MACE-MPA-0 (machine-learned potential) predicts that Hf<sub>3</sub>Ni<sub>6</sub>Zn<sub>2</sub>Ga [Immm] has a shear modulus (Hill average) of 28.13 GPa, a Young's modulus (Hill average) of 79.37 GPa, a Poisson's ratio (Hill average) of 0.411, a longitudinal speed of sound in a polycrystal of 4.154 km/s, a transverse speed of sound in a polycrystal of 1.617 km/s and an elastic Debye temperature of 226.5 K.